Simulation summary

MoO2Br2* → MoO2Br* + Br* on H-precovered, Si-terminated tetragonal MoSi2(112) (7.3 H/nm²), 1.24 nm² cell by harmonic transition-state theory on r2SCAN+rVV10//rev-vdW-DF2 (remark: the same calculation in rev-vdW-DF2 missed its lab check on clean surfaces' barriers; the saddle has no imaginary mode on a rigid slab; the surface itself rearranges; the layer rearranges into a higher form than its reference, and a lower one may exist; may be too fast, as any rise to the separated fragments isn't counted) -> log10 γ (reaction probability per gas-phase collision with the surface, no blocking by the layer, 300 °C) 0.0
dissociation of adsorbed CH3CH(CH3)OH into adsorbed CH3C(CH3)OH and H on F-precovered Ru(0001) (11.8 F atoms per nm²), 1.02 nm² cell by harmonic transition-state theory on rev-vdW-DF2 (remark: this method missed its lab check on clean surfaces' barriers; the barrier may be too high, as the path starts above the reactants' lowest state; the barrier may be too low, as DFT didn't follow the whole path; any barrier to entering the layer is left out; may be too fast, as any rise to the separated fragments isn't counted) -> log10 γ (reaction probability per gas-phase collision with the surface, no blocking by the layer, 300 °C) -2.4
the reaction CH3OH* → CH2OH* + H* on Mo(110) precovered with 2.3 acac per nm², 1.75 nm² cell, acac: acetylacetonate by harmonic transition-state theory on r2SCAN+rVV10//rev-vdW-DF2 (remark: the same calculation in rev-vdW-DF2 missed its lab check on clean surfaces' barriers; the layer has a lower arrangement that the search missed; the barrier may be too high, as the path starts above the reactants' lowest state; any barrier to entering the layer is left out) -> log10 γ (reaction probability per gas-phase collision with the surface, no blocking by the layer, 300 °C) -3.7
*RhCl(PF3)2 → *Rh(PF3)2 + *Cl on CO*-precovered Rh(211), 7.3 CO* nm⁻², 1.78 nm² cell by harmonic transition-state theory on RPBE//rev-vdW-DF2 (remark: may be too fast, as any rise to the separated fragments isn't counted) -> log10 γ (reaction probability per gas-phase collision with the surface, no blocking by the layer, 300 °C) -5.1